First-principles data

Within DD-RSH-CAM + a hydrogenic model with r2SCAN's band mass, Bi_Sn in alpha-SnO (No. 129) (remark: an unsure finite-size correction; spin-orbit coupling matters here, and is left out; the host's gap may be too wide; this method missed its lab check) is found to have a (+/0) level relative to the valence band maximum of 0.49 eV and a (+/0) level's depth below the conduction band minimum of 0.01 eV.
the reaction Ni(cyclo[C(CHCH3)CHCHCHCH])* → Ni* + cyclo[C(CHCH3)CHCHCHCH]* on Al/Ni-terminated NiAl(110) was studied in r2SCAN+rVV10//rev-vdW-DF2 (remark: the same calculation in rev-vdW-DF2 missed its lab check; DFT didn't follow the whole path), where its intrinsic activation energy of the surface step, from the adsorbed reactant equals 1.43 eV.
monoclinic (P21/c) HfO2 with Al on 6.25% of the cation sites and Ta on 6.25% of the cation sites (clamped to the polar phase's (001) plane at -2% biaxial strain, in its own lowest orientation, one quasi-random Hf28Al2Ta2O64 cell) was studied in r2SCAN (remark: not checked against measurements), where its shortest pseudocubic lattice parameter equals 4.891 angstrom, its intermediate axis length of the pseudocubic unit cell equals 5.151 angstrom and its length of the longest pseudocubic cell edge equals 5.332 angstrom.
the gas-phase reaction SnHEt3 → SnEt3 + H was studied in ωB97M-V//PBE0-D3(BJ), where its ΔH_diss(298 K) of the bond equals 316.8 kJ mol⁻¹, its Gibbs free energy change of the reaction at 298 K and 1 bar equals 284 kJ mol⁻¹, its Gibbs free energy change of the reaction at 500 K and 1 bar equals 262 kJ mol⁻¹ and its Gibbs free energy change of the reaction at 700 K and 1 bar equals 238 kJ mol⁻¹.
Ta_Si in 4H-SiC (No. 186) (at a cubic (k) Si lattice site, total spin moment 0 μB in the +1 charge state and 1 μB in the 0 charge state) was studied in DD-r2SCAN (remark: such values missed their lab check), where its emission FWHM at 0 K for electron capture in charge state +1 equals 0.30 eV and its FWHM at 0 K of the luminescence from hole capture by a centre of charge 0 equals 0.34 eV.
Within r2SCAN+rVV10, rock salt GaN with Zn on 16.7% of the cation sites and Nb on 8.33% of the cation sites (stress-free, one quasi-random Ga36Zn8Nb4N48 cell) is found to have a mean q_B(Ga) of 1.74 e, a mean q_B(Nb) of 2.47 e, a mean q_B(Zn) of 1.20 e and a mean q_B(N) of -1.71 e.
Within r2SCAN+rVV10, a free-standing (101)-cut membrane of rutile-structured SnO2 (P42/mnm) comprising 6 cationic layers (bare slab, in-plane cell relaxed, areas from the unrelaxed cell) (remark: not checked against measurements; the k-mesh can miss a band edge) is found to have an electron affinity measured from the bulk E_C to the mean of the two surface vacuum levels of 6.04 eV.
the gas-phase reaction Zr(NMe2)(OMe)3 → Zr(OMe)3 + NMe2 was studied in a collision-limit estimate on r2SCAN-D4//PBE0-D3(BJ) (remark: not checked against measurements), where its upper bound on log10(k∞/s⁻¹) at 200 °C equals -16.5, its upper bound on log10(k∞/s⁻¹) at 300 °C equals -10.2 and its upper bound on log10(k∞/s⁻¹) at 400 °C equals -5.7.
manganese cluster (n = 3) on a monolayer WSe2 support (putative global minimum, unreacted with the surface) was studied in PBEsol (remark: the same calculation in r2SCAN+rVV10 missed its lab check; the heaped form may be barely stable, or a saddle), where its average adatom–adatom binding energy per atom of the cluster, isolated-adatom reference (positive = attractive) equals 0.94 eV, its energy required to detach a single atom from the cluster onto the bare surface as an isolated adatom equals 1.87 eV and its average energy per atom needed to remove all atoms of the cluster from the surface to vacuum as free atoms equals 1.74 eV.
The reaction Mo* + 6 CO(g) → Mo(CO)6(g) at the added Mo atom (originally bonded to 4 Mo) on Mo(110) with a single adatom (1.75 nm² surface cell) was studied in RPBE//r2SCAN+rVV10 (remark: not checked against measurements), where its energy change of the overall reaction per etched atom equals -5.31 eV.
the gas-phase dissociative ionization e⁻ + SnCl4(NMe3) → SnCl4⁺ + NMe3 + 2 e⁻ was studied in B2GP-PLYP-D3(BJ)//ωB97X-D3(BJ) (remark: not checked against measurements), where its thermochemical onset at 0 K equals 12.12 eV.
the isolated neutral Fe–Br diatomic system (lowest state found, referenced to the free atoms) was studied in scalar-relativistic PBE0 (remark: not checked against measurements), where its energy relative to the separated atoms at R = 0.25 Å equals 9424.9 eV, its energy relative to the separated atoms at R = 0.3 Å equals 6196.0 eV, its energy relative to the separated atoms at R = 0.35 Å equals 4185.1 eV, its energy relative to the separated atoms at R = 0.4 Å equals 2842.0 eV, its energy relative to the separated atoms at R = 0.45 Å equals 2001.5 eV and its energy relative to the separated atoms at R = 0.5 Å equals 1459.4 eV.